{"formula": "monoclinic Ba₂GeS₂Se₂ (10-1)", "sg": "P2₁/m", "case": "Ba termination above S, from the bulk band edges", "xc": "r2SCAN+rVV10", "electron affinity [eV]": 2.06}
{"formula": "cubic AuRb (100)", "sg": "Pm-3m", "case": "half a plane of Rb termination above Au, from the bulk band edges", "xc": "DFT-r2SCAN", "remark": "The ionisation energy lies outside the usual range, so it may be wrong", "electron affinity [eV]": 1.08}
{"formula": "rhombohedral HgMgSe₂ (01-18)", "sg": "R3m", "case": "HgSe (out of HgMgSe2) termination above HgMgSe2, from the bulk band edges", "xc": "DFT-HSE06", "electron affinity [eV]": 5.15}
{"formula": "tetragonal Hg₄MgS₅ (1110)", "sg": "I-4m2", "case": "Hg4MgS5 termination above Hg4MgS5, from the bulk band edges", "xc": "DFT-HSE06", "electron affinity [eV]": 5.24}